DFT results

the Nb–Ag pair (neutral atoms, isolated) (minimum-energy electronic state among those found) was studied in scalar-relativistic r²SCAN, where its energy of the next electron configuration found above the lowest (1.3 Å apart) equals 0.06 eV, its energy of the next electron configuration found above the lowest (1.4 Å apart) equals 0.06 eV, its energy of the next electron configuration found above the lowest (1.5 Å apart) equals 0.11 eV, its energy of the next electron configuration found above the lowest (1.6 Å apart) equals 0.11 eV, its energy of the next electron configuration found above the lowest (1.8 Å apart) equals 0.08 eV and its energy of the next electron configuration found above the lowest (2 Å apart) equals 0.12 eV. Within r²SCAN on r²SCAN+rVV10 geometries, the reaction Hf-O + H2 → Hf-H + H-O of one molecule with one Hf-O bond in amorphous HfO2 (at one 2 Å bond picked as typical, with the attacked Hf bonded to 5 O, and the leaving O to 4 Hf at angles of 102°, 108° and 123° to the bond) (remark: the same calculation in r2SCAN+rVV10 missed its lab check on reaction energies; a learned potential made the glass; other bonds change too; the search is unsure in glasses with a metal; the attacked bond doesn't fully break) is found to have a reaction energy (from the free gas and the empty glass, negative if favourable) of 1.66 eV. gaseous AlH2(OH2) (name: aquadihydridoaluminium) was studied in CCSD(T)//ωB97X-D3(BJ) (remark: not checked against measurements), where its vertical ionization energy equals 6.71 eV, its adiabatic ionization energy equals 5.58 eV, its adiabatic electron affinity (the anion is in loosely held pieces) equals 0.96 eV and its anion vertical detachment energy (the anion is in loosely held pieces) equals 1.91 eV. S on O's site in bixbyite In2O3 (Ia-3) (net spin 0 μB at charge +2 and 1 μB at charge +1) was studied in r²SCAN (remark: one charge is never the lowest (negative U); from an extrapolated curve; such values missed their lab check), where its relaxation energy (charge +2, from the geometry of charge +1) equals 1.95 eV, its Huang Rhys factor (charge +2, from the geometry of charge +1) equals 43, its relaxation energy (charge +1, from the geometry of charge +2) equals 1.76 eV and its Huang Rhys factor (charge +1, from the geometry of charge +2) equals 77. The reaction Al (adatom) + Si (top layer) → Al (top layer) + Si (adatom) (an adatom's exchange into the top layer) on clean Si0.75Ge0.25(001)-2×1, strained to the lattice of Si (−1.0%) (2.36 nm² cell) was studied in RPBE//r²SCAN+rVV10 (remark: not checked against measurements; one random arrangement of the alloy), where its reaction energy equals 0.28 eV. Within PBEsol on rescaled r²SCAN geometries, an unsupported Ø 0.86 nm nanowire with [110] axial orientation, made of cubic RhSi (P2_13) (modeled as a periodic Rh15Si15 cell of 30 atoms) (remark: this method missed its lab check on elements' work functions) is found to have a work function of 4.78 eV. Within ωB97X-D3(BJ), gaseous Sn(iPr)(NMe2)3⁺ (doublet, cation of: tris(dimethylamido)(isopropyl)tin) is found to have a zero-point energy of 9.251 eV. Within rev-vdW-DF2//r²SCAN+rVV10, the removal of one surface atom as H2O(g) on initially bare amorphous InGaZnO4, after adsorbing 3.4 H per nm² (1.16 nm² cell) (remark: not checked against measurements; a rebuilt layer, which a real surface needn't reach; an upper bound; one patch of a glass that a learned potential made) is found to have a removal energy (at the easiest site found, with any ligands taken from the surface) of 2.06 eV. A surface N atom (bonded to 2 Si, and to C of the adsorbate; 0.4 Å below the adsorbate-free surface's top heavy atom) beside intact adsorbed RuCp2 on adsorbate-free β-Si3N4(0001) (0.67 nm⁻² coverage) was studied in PBEsol ΔSCF on r²SCAN+rVV10 geometries (remark: its lab check passed, but had no case like this; the surface is metastable, as it has a lower form; partly dissociated, with a bond stretched by over 18%), where its core-level N 1s binding energy (from the vacuum level of the adsorbate-free surface, calibrated to one measured line) equals 403.29 eV and its core-level N 1s binding-energy shift (relative to the substrate's own line) equals 0.48 eV. Within RPBE + transition-state theory with r²SCAN vibrations, interstitial Al (Al_i) in trigonal Pd2Al3 (P-3m1) (remark: the same calculation in r2SCAN missed its lab check on diffusion in compounds) is found to have a log10 of the defect's own diffusion coefficient in cm²/s at 300 °C (in the basal plane) of -8.3. The etch step (*Si)SiF3 → *SiF + SiF2(g) (SiF2 leaving) on Si(111) with one H on each top Si atom (lateral cell area of 1.15 nm²) was studied in HSE06-D3(BJ)//r²SCAN+rVV10 (remark: not checked against measurements), where its reaction energy (to the adsorbed products, before desorption) equals 2.06 eV. Within RPBE ΔSCF on r²SCAN+rVV10 geometries, a surface W atom (bonded to 10 W, and to F and W of the adsorbate; level with the adsorbate-free surface's top heavy atom; one of 2 alike) beside the adsorbed product of the step WF6 → WF5* + F* on bare W(110) (coverage 0.88 per nm²) (remark: its lab check passed, but had no case like this; the product may have lower forms) is found to have a core-level W 4f7/2 binding energy (from the Fermi level, calibrated to one measured line) of 31.29 eV and a core-level W 4f7/2 binding-energy shift (relative to the substrate's own line) of -0.10 eV.